Simulation summary

| formula | method | remark | binding energy to the surface (negative if bound) [eV] | ΔEf (vs. HI(g), SiH4(g), H2(g)) [eV] |
|---|---|---|---|---|
| surface-bound SiH2I2 on IrSi (011) in the b < a < c axis setting, Si-terminated | RPBE//rev-vdW-DF2 | the same calculation in rev-vdW-DF2 missed its lab check; some starts fell apart, so it may be short-lived | 0.25 | -0.97 |